Computed values

PtS₈SnTi₂ [P3m1] by rVV10 (remark: without LO-TO splitting) => top zone-centre optical mode 358 1/cm
ZnGeO₃ (zinc metagermanate) [P1̄], lattice fixed to that of ZnTiO₃ by r2SCAN+D3(BJ) (remark: without LO-TO splitting) => top zone-centre optical mode 815 1/cm
CInTiV [P6̄m2] by PET-OMAD-S (machine-learned potential) (remark: without LO-TO splitting) => top zone-centre optical mode 682 1/cm
BNbO₄ [I4̄] by HSE06 (remark: without LO-TO splitting) => top zone-centre optical mode 1158 1/cm
AuPdPtSn₂ [P3m1] by LDA (remark: without LO-TO splitting) => top zone-centre optical mode 206 1/cm
Mo₂NbTa₃ [P4/mmm] by HISS (remark: doubtful: the k-mesh, or the interpolation on it, may be too coarse; without LO-TO splitting) => top zone-centre optical mode 249 1/cm
GaIn₂P₃ [I4̄m2], (001)-plane biaxial strain: -1.5% by GGA-PBEsol (remark: without LO-TO splitting) => top zone-centre optical mode 350 1/cm
C₃SSe₂Y₆ [C2/m], at p = 1.5 GPa by MACE-MPA-0 (machine-learned potential) (remark: without LO-TO splitting) => top zone-centre optical mode 420 1/cm
AlBiGaP [P4̄m2] by GGA-PBEsol (remark: without LO-TO splitting) => top zone-centre optical mode 373 1/cm
B4PAsSb2 [Amm2], -1.5% biaxial strain in the (010) plane by GGA-PBEsol (remark: without LO-TO splitting) => top zone-centre optical mode 711 1/cm
KLiSO₄ (lithium potassium sulphate) [F4̄3m] by GGA-PBEsol (remark: without LO-TO splitting) => top zone-centre optical mode 1126 1/cm
SeSi₂TeZr₂ [P4mm], (110)-plane biaxial strain: -1% by PET-OMAD-S (machine-learned potential) (remark: without LO-TO splitting) => top zone-centre optical mode 324 1/cm